solid Fe(C13H15N2)2 (C13H15N2 has SMILES CC(C)(C)[N-]c1cccc2cccnc12), molecular crystal, space group C2/c, 4 formula units per primitive cell by rev-vdW-DF2 => mean Fe-N bond length 1.991 Å, shortest intermolecular C-H contact 2.65 Å, shortest intermolecular H-H contact 2.17 Å, shortest intermolecular C-C contact 3.34 Å, shortest intermolecular Fe-C contact 4.33 Å